Computed values

Crystal & Symmetry & Method & Electron-phonon coupling constant λ \\
\hline
ordered Hf$_{0.5}$Ti$_{0.5}$N & R$\bar{3}$m & linear response in PBEsol & 0.69 \\
HPd$_{3}$Sc & Pm$\bar{3}$m & linear response in PBEsol & 0.06 \\
Al$_{4}$Ca & I4/mmm & linear response in PBEsol & 0.44 \\
CNTh$_{2}$ & R$\bar{3}$m & linear response in PBEsol & 0.52 \\
Be$_{2}$CuSc & R$\bar{3}$m & linear response in r2SCAN & 0.44 \\
L12 NbZn$_{3}$ & Pm$\bar{3}$m & linear response in PBEsol & 0.17 \\
CaSn$_{3}$ & Pm$\bar{3}$m & linear response in PBEsol & 0.38 \\
C15 LaPt2 & Fd-3m & linear response in r2SCAN & 0.22 \\
CaRh2Sn & Fm-3m & linear response in PBEsol & 0.10 \\
CaH$_{6}$TcZr & F$\bar{4}$3m & linear response in PBEsol & 1.00 \\
CuGeMg & P4/nmm & linear response in r2SCAN & 0.28 \\
IrLiScSn & F$\bar{4}$3m & linear response in PBEsol & 0.39 \\
Li2Ca3Al7 & R-3m & linear response in PBEsol & 0.34 \\
B20 AlPt & - & linear response in PBEsol & 0.16 \\
antiperovskite CInTi$_{3}$ & - & linear response in r2SCAN & 0.29 \\
Ca2Co2AlC & Immm & linear response in PBEsol & 0.78 \\